WCl5(g) + 9/2 SiH3N(CH3)2(g) → WSi2(s) + 9/2 HN(CH3)2(g) + 5/2 SiCl2(g) + 9/2 H2(g) by RPBE//rev-vdW-DF2 (remark: this method missed its lab check, putting depositions too far uphill) => ZPE-uncorrected reaction energy (electronic energies only) -0.32 eV, reaction free energy at 200 °C with each gas at 1 bar -3.82 eV, reaction free energy at 300 °C with each gas at 1 bar -4.54 eV, reaction free energy at 400 °C with each gas at 1 bar -5.26 eV
reaction Ni(iPr-dad)2(g) + SiHCl3(g) + H2(g) → NiSi(s) + 2 CH3C(CH2)NH2(g) + 2 CH2CNH(g) + 3 C2H4(g) + 3 HCl(g), iPr-dad: 1,4-diisopropyl-1,4-diazabutadiene by rev-vdW-DF2 (remark: this method missed its lab check, putting depositions too far uphill) => ZPE-uncorrected reaction energy (electronic energies only) 7.61 eV, reaction free energy at 200 °C with each gas at 1 bar 1.19 eV, reaction free energy at 300 °C with each gas at 1 bar -0.02 eV, reaction free energy at 400 °C with each gas at 1 bar -1.23 eV
the reaction TiI4(g) + 2 Si2H6(g) → TiSi2(s) + 2 SiI2(g) + 6 H2(g) by rev-vdW-DF2 (remark: this method missed its lab check, putting depositions too far uphill) => ZPE-uncorrected reaction energy (electronic energies only) 2.01 eV, reaction free energy at 200 °C with each gas at 1 bar -0.99 eV, reaction free energy at 300 °C with each gas at 1 bar -1.55 eV, reaction free energy at 400 °C with each gas at 1 bar -2.11 eV
the reaction MoOCl4(g) + CO(g) → Mo(s) + CO2(g) + 2 Cl2(g) by RPBE//rev-vdW-DF2 (remark: this method missed its lab check, putting depositions too far uphill) => ZPE-uncorrected reaction energy (electronic energies only) 3.60 eV, reaction free energy at 200 °C with each gas at 1 bar 3.13 eV, reaction free energy at 300 °C with each gas at 1 bar 3.03 eV, reaction free energy at 400 °C with each gas at 1 bar 2.93 eV
reaction RuCl2(CO)3(g) + 2 SiH(CH3)3(g) → Ru(s) + 2 SiCl(CH3)3(g) + 3 CO(g) + H2(g) by optB88-vdW//rev-vdW-DF2 (remark: this method missed its lab check, putting depositions too far uphill) => ZPE-uncorrected reaction energy (electronic energies only) 0.17 eV, reaction free energy at 200 °C with each gas at 1 bar -1.85 eV, reaction free energy at 300 °C with each gas at 1 bar -2.23 eV, reaction free energy at 400 °C with each gas at 1 bar -2.60 eV
reaction Rh(C2H4)2Cp(g) + 2 AlH(CH3)2(g) → RhAl(s) + AlCp(g) + 1/3 CH2CHCCH(g) + 2 C2H4(g) + H2(g) + 8/3 CH4(g) by RPBE//rev-vdW-DF2 (remark: this method missed its lab check, putting depositions too far uphill) => ZPE-uncorrected reaction energy (electronic energies only) -2.67 eV, reaction free energy at 200 °C with each gas at 1 bar -4.81 eV, reaction free energy at 300 °C with each gas at 1 bar -5.24 eV, reaction free energy at 400 °C with each gas at 1 bar -5.66 eV
reaction MoCl5(g) + 2 SiCl4(g) + 13/2 H2(g) → MoSi2(s) + 13 HCl(g) by rev-vdW-DF2 (remark: this method missed its lab check, putting depositions too far uphill) => ZPE-uncorrected reaction energy (electronic energies only) 5.17 eV, reaction free energy at 200 °C with each gas at 1 bar 2.63 eV, reaction free energy at 300 °C with each gas at 1 bar 2.09 eV, reaction free energy at 400 °C with each gas at 1 bar 1.56 eV
the reaction 7 Al(CH3)3(g) + TiI4(g) → Al3Ti(s) + 4 AlI(g) + 21 CH3(g) by r²SCAN+rVV10//rev-vdW-DF2 (remark: this method missed its lab check, putting depositions too far uphill) => ZPE-uncorrected reaction energy (electronic energies only) 40.43 eV, reaction free energy at 200 °C with each gas at 1 bar 27.64 eV, reaction free energy at 300 °C with each gas at 1 bar 25.37 eV, reaction free energy at 400 °C with each gas at 1 bar 23.12 eV
reaction Rh(cod)Cp(g) + 26 H2O(g) → Rh(s) + 13 CO2(g) + 69/2 H2(g), cod: 1,5-cyclooctadiene by optB88-vdW//rev-vdW-DF2 (remark: this method missed its lab check, putting depositions too far uphill) => ZPE-uncorrected reaction energy (electronic energies only) 10.41 eV, reaction free energy at 200 °C with each gas at 1 bar -6.31 eV, reaction free energy at 300 °C with each gas at 1 bar -8.52 eV, reaction free energy at 400 °C with each gas at 1 bar -10.83 eV
reaction CoCp(CO)2(g) + 16/7 Al(CH3)3(g) → CoAl(s) + 9/7 Al(CH3)2Cp(g) + 2 CO(g) + 20/7 CH4(g) by r²SCAN+rVV10//rev-vdW-DF2 (remark: this method missed its lab check, putting depositions too far uphill) => ZPE-uncorrected reaction energy (electronic energies only) -1.00 eV, reaction free energy at 200 °C with each gas at 1 bar -2.36 eV, reaction free energy at 300 °C with each gas at 1 bar -2.63 eV, reaction free energy at 400 °C with each gas at 1 bar -2.89 eV
the reaction Rh(MeCp)(chd)(g) → Rh(s) + 33/4 C(s) + 15/4 CH4(g), chd: 1,3-cyclohexadiene by rev-vdW-DF2 (remark: this method missed its lab check, putting depositions too far uphill) => ZPE-uncorrected reaction energy (electronic energies only) -4.95 eV, reaction free energy at 200 °C with each gas at 1 bar -6.70 eV, reaction free energy at 300 °C with each gas at 1 bar -7.03 eV, reaction free energy at 400 °C with each gas at 1 bar -7.34 eV
reaction of IrH(PF3)4(g) with 1/2 HCOOH(g) to give Ir(s), 4 PF3(g), 1/2 HCHO(g) and 1/2 H2O(g) by optB88-vdW//rev-vdW-DF2 (remark: this method missed its lab check, putting depositions too far uphill) => ZPE-uncorrected reaction energy (electronic energies only) 2.16 eV, reaction free energy at 200 °C with each gas at 1 bar -0.74 eV, reaction free energy at 300 °C with each gas at 1 bar -1.29 eV, reaction free energy at 400 °C with each gas at 1 bar -1.83 eV
reaction 2 Rh(acac)(CO)2(g) + 9 AlH(CH3)2(g) → Rh2Al9(s) + 2 CH3CCC(CH3)O(g) + 8 C2H2(g) + 6 CO(g) + 49/2 H2(g), acac: acetylacetonate by r²SCAN+rVV10//rev-vdW-DF2 (remark: this method missed its lab check, putting depositions too far uphill) => ZPE-uncorrected reaction energy (electronic energies only) 29.16 eV, reaction free energy at 200 °C with each gas at 1 bar 8.88 eV, reaction free energy at 300 °C with each gas at 1 bar 5.48 eV, reaction free energy at 400 °C with each gas at 1 bar 2.06 eV
NbCl5(g) + 9/2 SiH3CH3(g) → NbSi2(s) + 5/2 SiCl2(g) + 27/4 H2(g) + 9/2 CH3(g) by RPBE//rev-vdW-DF2 (remark: this method missed its lab check, putting depositions too far uphill) => ZPE-uncorrected reaction energy (electronic energies only) 10.71 eV, reaction free energy at 200 °C with each gas at 1 bar 4.77 eV, reaction free energy at 300 °C with each gas at 1 bar 3.70 eV, reaction free energy at 400 °C with each gas at 1 bar 2.63 eV
the reaction Co(iPr-amd)2(g) + 2 SiH2Cl2(g) → CoSi2(s) + 2 CH3CCH(g) + 4 CH3CN(g) + C2H4(g) + 5 H2(g) + 4 HCl(g), iPr-amd: N,N'-diisopropylacetamidinate by r²SCAN+rVV10//rev-vdW-DF2 (remark: this method missed its lab check, putting depositions too far uphill) => ZPE-uncorrected reaction energy (electronic energies only) 13.69 eV, reaction free energy at 200 °C with each gas at 1 bar 2.79 eV, reaction free energy at 300 °C with each gas at 1 bar 0.89 eV, reaction free energy at 400 °C with each gas at 1 bar -1.02 eV
reaction 3 Ir(Me-amd)(CO)2(g) + 5/3 Si3H8(g) → Ir3Si5(s) + 3 CH3CHNCH3(g) + 3 HCN(g) + 6 CO(g) + 49/6 H2(g), Me-amd: N,N'-dimethylacetamidinate by optB88-vdW//rev-vdW-DF2 (remark: this method missed its lab check, putting depositions too far uphill) => ZPE-uncorrected reaction energy (electronic energies only) 3.59 eV, reaction free energy at 200 °C with each gas at 1 bar -6.90 eV, reaction free energy at 300 °C with each gas at 1 bar -8.79 eV, reaction free energy at 400 °C with each gas at 1 bar -10.69 eV
reaction Ru(acac)3(g) + SiH4(g) → RuSi(s) + 3 CH3CHO(g) + 3 C2H4(g) + 3 CO(g) + 1/2 H2(g), acac: acetylacetonate by rev-vdW-DF2 (remark: this method missed its lab check, putting depositions too far uphill) => ZPE-uncorrected reaction energy (electronic energies only) 4.51 eV, reaction free energy at 200 °C with each gas at 1 bar -1.83 eV, reaction free energy at 300 °C with each gas at 1 bar -3.05 eV, reaction free energy at 400 °C with each gas at 1 bar -4.26 eV
reaction Ta(N(CH3)2)5(g) + 3/2 [AlI3]2(g) + 2 H2(g) → Al3Ta(s) + 5 CH3NCH2(g) + 9 HI(g) by r²SCAN+rVV10//rev-vdW-DF2 (remark: this method missed its lab check, putting depositions too far uphill) => ZPE-uncorrected reaction energy (electronic energies only) 16.56 eV, reaction free energy at 200 °C with each gas at 1 bar 8.51 eV, reaction free energy at 300 °C with each gas at 1 bar 7.08 eV, reaction free energy at 400 °C with each gas at 1 bar 5.65 eV
reaction 5 Al(CH3CH(CH2)CH3)3(g) + ScCp2Cl(g) → Al3Sc(s) + AlCp(g) + AlCl(g) + CpH(g) + 15 CH3C(CH2)CH3(g) + 7 H2(g) by RPBE//rev-vdW-DF2 (remark: this method missed its lab check, putting depositions too far uphill) => ZPE-uncorrected reaction energy (electronic energies only) 10.04 eV, reaction free energy at 200 °C with each gas at 1 bar -5.55 eV, reaction free energy at 300 °C with each gas at 1 bar -8.34 eV, reaction free energy at 400 °C with each gas at 1 bar -11.13 eV
the reaction Ir(C2H4)2Cp(g) + 1/2 [Al(N(CH3)2)3]2(g) → IrAl(s) + 2/3 CpH(g) + 3 CH3NCH2(g) + 8/3 C2H4(g) + 1/3 CH4(g) by rev-vdW-DF2 (remark: this method missed its lab check, putting depositions too far uphill) => ZPE-uncorrected reaction energy (electronic energies only) 2.93 eV, reaction free energy at 200 °C with each gas at 1 bar -1.60 eV, reaction free energy at 300 °C with each gas at 1 bar -2.45 eV, reaction free energy at 400 °C with each gas at 1 bar -3.29 eV
reaction 3 NiCp(NO)(g) + SiCl4(g) + 7/2 H2(g) → Ni3Si(s) + 3 CpH(g) + 3 NO(g) + 4 HCl(g) by r²SCAN+rVV10//rev-vdW-DF2 (remark: this method missed its lab check, putting depositions too far uphill) => ZPE-uncorrected reaction energy (electronic energies only) 3.85 eV, reaction free energy at 200 °C with each gas at 1 bar 1.71 eV, reaction free energy at 300 °C with each gas at 1 bar 1.26 eV, reaction free energy at 400 °C with each gas at 1 bar 0.81 eV
the reaction Ni(CH2CHCH2)Cp(g) + 4 SiH3Cl(g) → NiSi2(s) + CpH(g) + CH3CHCH2(g) + 2 SiCl2(g) + 5 H2(g) by r²SCAN+rVV10//rev-vdW-DF2 (remark: this method missed its lab check, putting depositions too far uphill) => ZPE-uncorrected reaction energy (electronic energies only) 0.92 eV, reaction free energy at 200 °C with each gas at 1 bar -1.56 eV, reaction free energy at 300 °C with each gas at 1 bar -2.05 eV, reaction free energy at 400 °C with each gas at 1 bar -2.54 eV
the reaction 1/2 [Cu(Me-amd)]2(g) + [AlI3]2(g) + 5/2 H2(g) → CuAl2(s) + CH3CHNCH3(g) + HCN(g) + 6 HI(g), Me-amd: N,N'-dimethylacetamidinate by optB88-vdW//rev-vdW-DF2 (remark: this method missed its lab check, putting depositions too far uphill) => ZPE-uncorrected reaction energy (electronic energies only) 7.83 eV, reaction free energy at 200 °C with each gas at 1 bar 4.41 eV, reaction free energy at 300 °C with each gas at 1 bar 3.80 eV, reaction free energy at 400 °C with each gas at 1 bar 3.19 eV